Simulation summary

Within optB88-vdW//rev-vdW-DF2, atomic Cl on CO-precovered Ir(111) (5.8 CO/nm²) (surface cell area 1.03 nm²) (remark: the same calculation in rev-vdW-DF2 missed its lab check on clean surfaces) is found to have an adsorption energy (negative if bound) of -3.01 eV and a change in adsorption energy from the clean surface (positive if weaker) of 0.11 eV.
SiH3(NMe2) adsorbed on β-Si3N4(0001) with 6.0 NH2 and 6.0 NH per nm² (0.67 intact molecules per nm²) was studied in ωB97M-V//r2SCAN+rVV10 (remark: not checked against measurements), where its adsorption energy (negative if bound) equals -0.42 eV.
Mo(PF3)6 on Si-terminated hexagonal MoSi2(10-11) was studied in optB88-vdW//rev-vdW-DF2 (remark: the same calculation in rev-vdW-DF2 missed its lab check), where its adsorption energy (negative if bound) equals -0.72 eV and its formation energy (against Mo(s), HF(g), PH3(g) and H2(g)) equals -13.12 eV.
MoOCl4 adsorbed on Mo(321) with an O precoverage of 10.8 nm⁻² (surface cell area 1.11 nm²) was studied in RPBE//rev-vdW-DF2 (remark: the same calculation in rev-vdW-DF2 missed its lab check on clean surfaces; the layer rearranges into a higher form than its reference, and a lower one may exist; it may split as it lands), where its adsorption energy (negative if bound) equals -0.85 eV and its change in adsorption energy from the clean surface (positive if weaker) equals 3.80 eV.
SiMe3Cl adsorbed on Si(100)-(2×1), with one Cl on each dimer atom (0.85 intact molecules per nm²) was studied in RPA+rSE@PBEsol//r2SCAN+rVV10 (remark: not checked against measurements), where its adsorption energy (negative if bound) equals -0.29 eV.
Within r2SCAN+rVV10//rev-vdW-DF2, Ru(acac)2(CO)2 adsorbed on Al-terminated RuAl(100) precovered with 1.9 acac per nm² (1.61 nm² cell, acac: acetylacetonate) (remark: the same calculation in rev-vdW-DF2 missed its lab check on clean surfaces) is found to have an adsorption energy (negative if bound) of -3.29 eV and a change in adsorption energy from the clean surface (positive if weaker) of 0.61 eV.
Within RPBE//rev-vdW-DF2, O2 adsorbed on Si-terminated ZrSi2(021) (axes c < a < b) (remark: the same calculation in rev-vdW-DF2 missed its lab check; some starts fell apart, so it may be short-lived) is found to have an adsorption energy (negative if bound) of -2.22 eV and a formation energy (against H2O(g) and H2(g)) of 2.50 eV.
HfCl4 adsorbed on diamond(111), with one H on each top C atom (coverage 1.14 per nm², intact) was studied in RPBE-D3//r2SCAN+rVV10 (remark: not checked against measurements), where its adsorption energy (negative if bound) equals -0.39 eV.
Within rev-vdW-DF2, MgCp2 adsorbed on bare Cu(111) (1.14 intact molecules per nm²) (remark: the same calculation in r2SCAN+rVV10 missed its lab check; partly dissociated, with a bond stretched by over 18%; at best metastable, as a reacted form is lower in r2SCAN+rVV10) is found to have an adsorption energy (negative if bound) of -0.74 eV.
Within HSE06-D3//r2SCAN+rVV10, MoO2Cl2 on fluorinated monoclinic HfO2(-111) with 18.3 F/nm² (0.76 intact molecules per nm²) (remark: not checked against measurements; the surface is metastable, as it has a lower form; a bond of the surface opens) is found to have an adsorption energy (negative if bound) of -1.22 eV.
N adsorption on bare β-Ga2O3(010) (surface coverage 0.73 /nm²) was studied in RPBE-D3//r2SCAN+rVV10 (remark: not checked against measurements; the surface is metastable, as it has a lower form; a bond of the surface opens), where its adsorption energy (negative if bound) equals -2.49 eV and its adsorption energy (against half a free N2 molecule) equals 2.57 eV.
Within RPBE-D3//r2SCAN+rVV10, CoCp(CO)2 adsorbed on hydroxylated hexagonal La2O3(0001), with 10.0 OH per nm² (0.83 intact molecules per nm²) (remark: not checked against measurements; one of several forms of this termination; the surface is metastable, as it has a lower form; a bond of the surface opens) is found to have an adsorption energy (negative if bound) of -0.75 eV.